* α-cristobalite SiO2(101) with 4.9 single silanols per nm², band of the skeletal bend at CH bonded to two C and Mg (mixed with the bend of CH bonded to two C and Mg; the higher in wavenumber of 2 such; 2 modes per cell) at the reacting site after the step O-SiMe3* + MgCp2 → O-Mg(C5H5)* + Si(C5H5)Me3 (earlier: SiMe3(NMe2) binds at O-H and loses NMe2 as HNMe2), 1.6 nm² cell: r2SCAN+rVV10 (remark: such values missed their lab check in r2SCAN+rVV10; the product may have lower forms) harmonic wavenumber (intensity-weighted mean) 865 cm-1